Calculated properties

Formula, Symmetry, System, Method, Remark, Result
CdZnS2, P3m1, -1.2% uniaxial strain along [0001], PBEsol, -, V/N 21.8 A^3/atom
NbMo3S4Se4, Pm, -, r2SCAN, doubtful, density of states within about 0.4 eV of the Fermi energy 0.241 states/eV per atom